Calculated properties

| compound | symmetry | method | result |
|---|---|---|---|
| YZr<sub>2</sub>N<sub>3</sub> | P-3m1, #164 | r2SCAN meta-GGA | ε<sub>2</sub>^inter(3 eV) 1.5; ε<sub>2</sub>^inter(5 eV) 4.5 |
| HfTa<sub>2</sub>Ga | Cmcm, #63 | r2SCAN meta-GGA | ε<sub>2</sub>^inter(3 eV) 13; ε<sub>2</sub>^inter(5 eV) 11 |
| Mg<sub>6</sub>IrCu<sub>5</sub> | Cmmm, #65 | r2SCAN meta-GGA | ε<sub>2</sub>^inter(3 eV) 7.0; ε<sub>2</sub>^inter(5 eV) 4.2 |
| TcRh6Sn | P4/mmm | r2SCAN meta-GGA | ε<sub>2</sub>^inter(0.5 eV) 82; ε<sub>2</sub>^inter(0.75 eV) 77; ε<sub>2</sub>^inter(1 eV) 80; ε<sub>2</sub>^inter(1.25 eV) 72; ε<sub>2</sub>^inter(1.5 eV) 70; ε<sub>2</sub>^inter(2 eV) 43 |